D022 Ni3V; DFT-LDA; electronic density of states near the Fermi level (within about 0.2 eV) 0.664 states/eV per atom; ⟨v_F⟩ 2.739 10⁵ m/s
trigonal SnIrBaO6 (#149); rev-vdW-DF2 (remark: not the ground state); electronic density of states near the Fermi level (within about 0.2 eV) 0.429 states/eV per atom; spin polarization near E_F 48.34 %; largest on-site spin moment 1.359 Bohr magnetons
tetragonal Pt4Ir (#87); HSE06 hybrid DFT; electronic density of states near the Fermi level (within about 0.2 eV) 1.022 states/eV per atom
tetragonal bismuth oxytelluride (#139), -1.6% biaxial strain in the (001) plane; TPSS; electronic density of states near the Fermi level (within about 0.2 eV) 0.062 states/eV per atom; elastic strain energy 5.737 meV atom⁻¹; mean in-plane stress σ_∥ (positive = tensile) -2.828 GPa
rhombohedral Al5N2P2As (#160); DFT-LDA; electronic density of states near the Fermi level (within about 0.2 eV) 0.058 states/eV per atom
orthorhombic Mo2Nb (#63), at 2 GPa; GGA-PBEsol; electronic density of states near the Fermi level (within about 0.2 eV) 0.513 states/eV per atom
tetragonal Ti2Hf2O (#123), -1% uniaxial strain along [110]; MGGAC; electronic density of states near the Fermi level (within about 0.2 eV) 0.658 states/eV per atom
Ag4Pd4Ge (I4/mmm), on the lattice of Cu4Ag4Ge; r2SCAN meta-GGA (remark: doubtful); electronic density of states near the Fermi level (within about 0.2 eV) 0.374 states/eV per atom
cubic CaNaRb2F6 (#225), at 3 GPa; SCAN+rVV10 (remark: doubtful: a missing or small moment may come from starting with too little spin, or none); electronic density of states near the Fermi level (within about 0.2 eV) 1.895 states/eV per atom
LaNi2B2C (I4/mmm); HSE06 hybrid DFT; electronic density of states near the Fermi level (within about 0.2 eV) 0.244 states/eV per atom
tetragonal Hf3Se2 (#139), +0.5% uniaxial strain along [110]; r²SCAN+D3(BJ); electronic density of states near the Fermi level (within about 0.2 eV) 0.293 states/eV per atom; elastic strain energy 0.479 meV atom⁻¹; σ_uniaxial (tensile > 0) 1.317 GPa
orthorhombic Pt5Mn (#65), -1% biaxial strain in the (010) plane; HSE06 hybrid DFT; electronic density of states near the Fermi level (within about 0.2 eV) 0.457 states/eV per atom; spin polarization near E_F 14.60 %; largest on-site spin moment 4.349 Bohr magnetons; elastic strain energy 2.881 meV atom⁻¹; mean in-plane stress σ_∥ (positive = tensile) -3.135 GPa